Calculated properties

With Stillinger-Weber (force field), we obtain for greenockite (cadmium sulfide) (+0.75% biaxial strain in the (0001) plane) an energy relative to the unstrained structure of 1.197 meV per atom and a mean in-plane stress (negative in compression) of 1.016 GPa.
With PBEsol, we obtain for NaMgAlS3 (C2/c) a lowest Γ-point phonon frequency excluding acoustic modes (imaginary reported as negative) of -166.2 1/cm.
Calculations on TiAl2 (Cmmm) (+2.25% uniaxial strain along [001]) with PBE yield a longest Ti bond length in the first coordination shell of 2.987 Å and an average lateral strain of -0.548 %.
With rigid-ion Morse (force field), we obtain for CoNi₅O₆ (P3̄m1, #164) (+2.4% biaxial strain in the (0001) plane, other dimensions held) an energy relative to the unstrained structure of 13.97 meV per atom and a mean in-plane stress (negative in compression) of 9.502 GPa.